Simulation summary

Crystal; Space group; System; Method; Bader charge on B [e]; B Bader volume [Å³]
Ta2N; P-31m, no. 162; boron trapped by the tantalum vacancy, B next to 5 Ta and 2 N; r2SCAN; -1.22; 12.0